DFT results

With transition-state theory on HSE06-D3(BJ)//r2SCAN+rVV10, we obtain for the reaction SiCl2(g) + Cl* → SiCl3* (insertion in a surface bond) at a surface Si atom on Cl-terminated Si(111) (surface cell area 1.15 nm²) (remark: not checked against measurements) a log10 of the rate of crossing the barrier in s⁻¹ (from the gas at 1 Torr, per free site, 400 °C) of -3.9, a log10 of the rate of crossing the barrier in s⁻¹ (from the gas at 1 Torr, per free site, 600 °C) of -2.7, a log10 of the rate of crossing the barrier in s⁻¹ (from the gas at 1 Torr, per free site, 800 °C) of -2.0, a log10 of the rate of crossing the barrier in s⁻¹ (from the gas at 1 Torr, per free site, 1000 °C) of -1.5, a log10 of the rate constant of crossing the barrier in s⁻¹ (from the adsorbed state, 400 °C) of 4.3 and a log10 of the rate constant of crossing the barrier in s⁻¹ (from the adsorbed state, 600 °C) of 5.8.

With transition-state theory on rev-vdW-DF2//r2SCAN+rVV10, we obtain for the etch step (*O)2SiF2 + HBr(g) → (*O)SiBrF2 + *OH (HBr breaking the Si-O back bond; once the site has reacted with 1 HF) on α-cristobalite SiO2(101) with 4.9 single silanols per nm² (1.63 nm² cell) (remark: r2SCAN+rVV10 missed its lab check on barriers) a log10 of the rate of crossing the barrier in s⁻¹ (from the gas at 1 Torr, per free site, 25 °C) of -16.6, a log10 of the rate of crossing the barrier in s⁻¹ (from the gas at 1 Torr, per free site, 250 °C) of -8.7, a log10 of the rate of crossing the barrier in s⁻¹ (from the gas at 1 Torr, per free site, 600 °C) of -4.4, a log10 of the rate constant of crossing the barrier in s⁻¹ (from the adsorbed state, 25 °C) of -12.6, a log10 of the rate constant of crossing the barrier in s⁻¹ (from the adsorbed state, 250 °C) of -2.1 and a log10 of the rate constant of crossing the barrier in s⁻¹ (from the adsorbed state, 600 °C) of 3.5.